Simulation summary

According to HSE, the (001) SrPtH4 surface [Immm, No. 71] (10.5 Å slab) has a VBM depth below vacuum of 6.72 eV.